Ti3Ru2Cu (P4/mmm), (110) surface, 8.6 Å film by PBEsol -> workfunction 4.48 eV
tetragonal In$_4$CuMg (I4/mcm, #140), neutral Cu vacancy (V$_{Cu}$), 24-atom cell by PBEsol -> N(E) within ~0.4 eV of E$_F$ 0.362 states/eV per atom
Hf2TaPt9 (P4/mmm), Zr substituting for Hf, 1 in 4 by vdW-DF3-opt1 (remark: doubtful: it includes the strain energy of another functional's geometry) -> ΔE$_{sub}$ 0.19 eV
monoclinic ordered Ga$_{0.6}$Al$_{0.4}$P$_{0.8}$Sb$_{0.1}$As$_{0.1}$ (Pm, #6) by mBEEF (remark: doubtful: it includes the strain energy of another functional's geometry) -> ΔE$_{mix}$ vs. R3m Ga$_3$Al$_2$P$_4$As and R3m Ga$_3$Al$_2$P$_4$Sb 2.308 meV/atom